First-principles data

r²SCAN predicts that In6TlO9F3 (P1, no. 1) has a V/N of 13 Å^3/atom.
r²SCAN gives BeSe (Pmmn) a V/N of 18 Å^3/atom.
r²SCAN predicts that Pt4Zn3Al (P4/mmm) has a V/N of 14 Å^3/atom.
r2SCAN+rVV10 gives SnCuNaTe2 (Pnma, no. 62) a V/N of 29 Å^3/atom.
r2SCAN+rVV10 gives Sn7HgS8 (Pmc21, no. 26) a V/N of 25 Å^3/atom.
r2SCAN+U+rVV10 gives LiCrF6 (P-1) a V/N of 13 Å^3/atom.
r2SCAN+rVV10 predicts that LiAl5Sb5I (Pmn21) has a V/N of 30 Å^3/atom.
r²SCAN gives Mo4Ti12N15 (P4/mmm, no. 123) a V/N of 10 Å^3/atom.